First-principles data

We ran DFT-PBEsol on Pd₂CuAl₃(112̄0) (P3̄m1) (t_film = 6.4 Å) and found that its theoretical band gap is 0.0 eV. We ran DFT-HSE06 on MgCdHg₂Te₄ (P4mm) and found that its theoretical band gap is 0.0 eV. We ran HLE17 on Al₂WO₆(112̄0) (P3̄1m) (t_film = 7.2 Å) (remark: doubtful: the cell's symmetry or starting geometry may have kept it from a lower structure) and found that its theoretical band gap is 1.9 eV. When Nb₅W₃(110) (P4/mmm) (t_film = 6.8 Å) is calculated with rev-vdW-DF2, the theoretical band gap is 0.0 eV. When Hf₅Mn₄Ru(110) (P4/mmm) (t_film = 6.7 Å) is calculated with DFT-HSE06, the theoretical band gap is 0.0 eV. When Nb₃GaN (Cmcm) is calculated with DFT-HSE06, the theoretical band gap is 0.0 eV. When a (112̄0) thin film of Ba₂MgAu₆Al (approximately 10 Å thick, indexed in the ordered unit cell, with Pt on the outermost Au sites) is calculated with GAM, the theoretical band gap is 0.0 eV. We ran r2SCAN+SOC on LaScPd₂Ga₂(101̄0) (P3̄m1) (t_film = 11.5 Å) and found that its theoretical band gap is 0.0 eV. When YSc₂Al₆(101̄0) (P6/mmm) (t_film = 6.7 Å) is calculated with DFT-r2SCAN, the theoretical band gap is 0.0 eV. We ran DFT (LDA) on CaRhSi(101) (P4/nmm) (t_film = 14.0 Å) and found that its theoretical band gap is 0.0 eV. When Ta₄RhCo (P4/mcc) is calculated with DFT-HSE06, the theoretical band gap is 0.0 eV. We ran DFT-HSE06 on Pt₁₀GeSi₄ (C2/m) and found that its theoretical band gap is 0.0 eV.